| compound | case | theory | remark | normal stress (at 11.25% strain) [GPa] | normal stress (at 12% strain) [GPa] |
|---|---|---|---|---|---|
| Si substituting for Mo at the Σ9 (114)[1-10] symmetric tilt grain boundary in bcc Mo | areal density of 1 Si per 0.21 nm² of interface, extension normal to the interface at 0 K, in-plane cell vectors frozen, 36-site bicrystal, minimum width 4.5 Å, interfaces 14 Å apart, strain relative to the Si-free bicrystal length, tensile stress positive | RPBE | not fully relaxed | 15.6 | 14.8 |